DFT results

Formula & Space group & Functional & Remark & E_form [eV atom⁻¹] \\
\hline
orthorhombic EuAgCu5 & Pnma & PBE+U & - & -0.1 \\
trigonal TiSn2Se6 & P-3m1 & PET-OMat-S (machine-learned potential) & doubtful: it includes the strain energy of another functional's geometry & -0.5 \\
trigonal V6AsN2 & P312 & LDA & - & -0.7 \\
rammelsbergite (nickel diarsenide) & Pnnm & LDA & - & -0.3 \\